Within r²SCAN, a (101) slab of Pd3 Se1 in Cmcm, orthorhombic is found to have a surface energy σ of 0.90 J/m^2.
RbLiCl2 in Cmcm was studied in PBE0, where its calculated bandgap equals 7.25 eV.
Mg2 Mo1 Se3 in P-1, triclinic was studied in r2SCAN+rVV10, where its mass density equals 5.19 g/cm3, its E_hull (compound itself excluded from the hull) equals 38 meV/atom and its cohesive energy equals 4.09 eV atom⁻¹.
Within r²SCAN, Ru1 Sc2 Zr1 in P4/mmm, tetragonal is found to have a maximum on-site magnetic moment of 0.36 μ_B, a magnetization of 0.00 T, a magnitude of the spin polarization at the Fermi level of 0.00 % and an energy of the lowest non-ferromagnetic order relative to the ferromagnetic state of -5.3 meV per magnetic atom.
LiAlSiSe4 in I-4 was studied in HSEsol, where its enthalpy of formation equals -0.92 eV atom⁻¹.
Within r²SCAN, Ag1 Al2 Cu1 S4 in Pc, monoclinic is found to have a mass density of 3.72 g/cm3, an E_hull (compound itself excluded from the hull) of 19 meV/atom and a cohesive energy of 4.14 eV atom⁻¹.
Within r²SCAN, Au5 F1 Ge3 in P1, triclinic is found to have a volume of 19.0 A^3/atom.
Co4 La3 Ni11 in Cmmm, orthorhombic was studied in PBEsol+DMFT at 600 K with a fixed double counting, paramagnetic, where its gap in the paramagnetic DMFT spectral function equals 0.0 eV, its DMFT quasiparticle mass enhancement m*/m_b equals 2.01, its DMFT Sommerfeld coefficient per mole of formula units equals 151.1 mJ/(mol K²), its maximum instantaneous local moment along a single axis (DMFT) equals 1.62 μ_B and its largest PM-state long-lived site magnetic moment along one axis calculated with DMFT equals 0.89 μ_B.
BeV2O6 in P2 was studied in HSE06, where its volume equals 15.2 A^3/atom.
Fe1 Ge1 Sc1 Se5 in P2_1/m, monoclinic was studied in r2SCAN+rVV10, where its maximum on-site magnetic moment equals 3.33 μ_B, its magnetization equals 0.00 T and its energy of the lowest non-ferromagnetic order relative to the ferromagnetic state equals -313 meV per magnetic atom.
Within r²SCAN, Cu3 Hf1 O5 in P-1, triclinic is found to have a volume of 10.8 A^3/atom.
Within r2SCAN+rVV10, LiYTeSe in R3m is found to have a bulk modulus of 41 GPa.
Within r²SCAN, Al2 Hf3 Mn1 V6 in P3m1, trigonal (remark: the magnetic order is undecided) is found to have a maximum on-site magnetic moment of 3.91 μ_B, a magnetization of 0.02 T, a magnitude of the spin polarization at the Fermi level of 3 % and an energy of the lowest non-ferromagnetic order relative to the ferromagnetic state of -1 meV per magnetic atom.
Within HSE06, F3 O6 P3 in R3m, rhombohedral is found to have a calculated bandgap of 7.60 eV.
A (112) slab of Co1 In1 Pd14 Th4 in C2/m, monoclinic was studied in r²SCAN, where its surface energy σ equals 1.58 J/m^2.
SiO2 in C2/m was studied in an optimally tuned hybrid, where its calculated bandgap equals 9.72 eV. In the lab, SiO2 (phase not stated) shows a band gap of 9.0 eV (indirect).
Within r²SCAN, Cu5AlSi in C2/m is found to have a mass density of 7.23 g/cm3, a cohesive energy of 4.06 eV atom⁻¹ and a DOS(E_F) of 0.267 per eV per atom.
Lu1 Mn4 Y1 in I-4m2, tetragonal was studied in PBEsol, where its bulk modulus equals 94 GPa.
Ba2 C6 Mg1 N6 O6 in R-3, rhombohedral was studied in r²SCAN, where its bulk modulus equals 72 GPa.
Within r²SCAN, Ge4 La5 Y1 in I4/mcm, tetragonal is found to have a mass density of 6.19 g/cm3, an E_hull (compound itself excluded from the hull) of 75 meV/atom, a cohesive energy of 4.78 eV atom⁻¹ and a DOS(E_F) of 0.58 per eV per atom.
Ba4 Nb3 O12 Ti1 in Im-3m, cubic was studied in r²SCAN, where its mass density equals 6.55 g/cm3, its E_hull (compound itself excluded from the hull) equals 2 meV/atom, its cohesive energy equals 6.51 eV atom⁻¹ and its DOS(E_F) equals 0.25 per eV per atom.
Within PBEsol, the (11-22) surface of MgVMo3N6 in P-6c2 is found to have a surface energy σ of 2.22 J/m^2.
Within r2SCAN+U, Ag1 Cr1 O4 V1 in Pma2, orthorhombic is found to have an enthalpy of formation of -1.97 eV atom⁻¹.
Co2 Cu2 H5 Ni6 in R-3m, rhombohedral was studied in r²SCAN (remark: the magnetic order is undecided), where its maximum on-site magnetic moment equals 2.03 μ_B, its magnetization equals 0.00 T, its magnitude of the spin polarization at the Fermi level equals 0.00 % and its energy of the lowest non-ferromagnetic order relative to the ferromagnetic state equals -3 meV per magnetic atom.
A (110) slab of Cu3Au-type VPt3 was studied in r²SCAN, where its surface energy σ equals 2.32 J/m^2.
Al2 Fe1 Ni1 S5 in P222_1, orthorhombic was studied in r2SCAN+rVV10, where its volume equals 16.7 A^3/atom.
Within r2SCAN+U, Au1 Hf1 O5 Ti1 in Cmmm, orthorhombic is found to have a total magnetic moment per atom of 0.00 μ_B/atom.
TaNiB in Pmmn was studied in r²SCAN, where its mass density equals 12.75 g/cm3, its E_hull (compound itself excluded from the hull) equals 46 meV/atom, its cohesive energy equals 6.89 eV atom⁻¹ and its DOS(E_F) equals 0.35 per eV per atom.
C1 Cs7 I6 N1 in R3, rhombohedral was studied in HSE06, where its calculated bandgap equals 5.06 eV.
Within r2SCAN+rVV10, LaScSnO5 in Pbam is found to have an enthalpy of formation of -3.15 eV atom⁻¹.
Within r2SCAN+rVV10, Ga1 Mn3 Ru1 Sb5 in P3m1, trigonal is found to have an enthalpy of formation of -0.08 eV atom⁻¹.
Within HSE06, NaMoO2 in C2/m is found to have a calculated bandgap of 1.77 eV.